DFT results

[r2SCAN+U] RuFeBa₂O₆ [I4/mmm]: V/N = 13 Å³ per atom
[r2SCAN+rVV10] niobium oxide dibromide [P-1]: crystal density = 4.89 g/cm3, E_compound − E_competing phases = -39 meV atom⁻¹, E_coh = 4.92 eV/atom
[r2SCAN+rVV10] PO₂Br [Pc]: computed band gap = 4.7 eV
[HSE06] mercuric oxide [R-3c]: computed Eg^dir = 2.10 eV
[HSE06] InSiTe₃ [R-3]: V/N = 34 Å³ per atom
[r2SCAN+U] MgFeF6 [C2/c]: volume expansion upon Li insertion = 2.2 %, mean lithium intercalation potential = 6.56 V, mean binding energy of lithium in the interstices = 6.56 eV/atom, moles of Li atoms taken up per mole of host formula units = 0.5, energy of the Li-filled structure relative to competing phases = 39 meV atom⁻¹
[r2SCAN] BeB2Te4 [I-4], no spin: formation energy per atom = 0.1 eV/atom
[PBE] bismuth oxybromide [Pnma]: formation energy per atom = -1.0 eV/atom [experiment: BiOBr (P4/nmm): formation enthalpy -297 kJ/mol]
[r2SCAN] MgGeB₂O₆ [P312]: total magnetic moment per atom = 0.0 μB/atom
[r2SCAN+U+rVV10] CdI2-type VCl2 [P-3m1]: V/N = 22 Å³ per atom
[r2SCAN+U] WCaLiF₈ [I-4]: V/N = 12 Å³ per atom
[HSE06] wolframite-type ScTaO4 [P2/c]: computed Eg^dir = 5.81 eV
[HSE06] BeMg₃Se₄ [I-42m]: formation energy per atom = -1.3 eV/atom
[r2SCAN] MnPdAu [Cmmm]: total magnetic moment per atom = 0.0 μB/atom
[HSE06] VCa₂O₄ [P4₂/ncm]: formation energy per atom = -2.9 eV/atom
[r2SCAN+rVV10] MnO₄Se [P2₁/m]: crystal density = 4.66 g/cm3, E_compound − E_competing phases = 122 meV atom⁻¹, E_coh = 4.26 eV/atom [experiment: MnO4Se (α, NiSO4 type, Cmcm): density 4.175 g/cm³ (X-ray density)]
[r2SCAN] PbZn₃Rh₂Mg₂ [P6₃/mmc]: shear modulus G = 15 GPa, elastic modulus = 41 GPa
[r2SCAN] Pt₄Ti₃Sb₄ [Amm2]: crystal density = 9.98 g/cm3, E_compound − E_competing phases = 21 meV atom⁻¹, E_coh = 5.12 eV/atom
[r2SCAN+rVV10] HgPt2I6 [P-1], no spin: crystal density = 6.89 g/cm3, E_coh = 2.59 eV/atom
[r2SCAN] rubidium iodide [F-43m]: total magnetic moment per atom = 0.0 μB/atom
[r2SCAN] InPt₂La₂H₅ [P4/mbm]: V/N = 14 Å³ per atom
[r2SCAN+rVV10] WCl4 [C2/m]: V/N = 23 Å³ per atom
[r2SCAN] WK₂As₂ [Ibam]: total magnetic moment per atom = 0.0 μB/atom
[HSE06] Cd₃TeSe₂I₄ [Pm]: V/N = 47 Å³ per atom
[PBE] Li2CuSiO4 [I-42m]: formation energy per atom = -2.0 eV/atom
[r2SCAN+rVV10] IrTeI [P21/c]: formation energy per atom = -0.1 eV/atom
[r2SCAN] AgDySb₂ [P4/nmm]: crystal density = 8.72 g/cm3, E_compound − E_competing phases = -5 meV atom⁻¹, total DOS at the Fermi energy = 0.26 per eV per atom
[PBE] alpha-gadolinium metaborate: formation energy per atom = -2.7 eV/atom
[HSE06] WLu₂O₆ [P2₁2₁2₁]: computed band gap = 5.1 eV
[PBE] CaNpO4 [R-3m]: formation energy per atom = -2.9 eV/atom
[r2SCAN+rVV10] GdCrN₆H₁₂ [R-3]: formation energy per atom = -0.5 eV/atom
[PBE] rock-salt AgF [Fm-3m]: total magnetic moment per atom = 0.0 μB/atom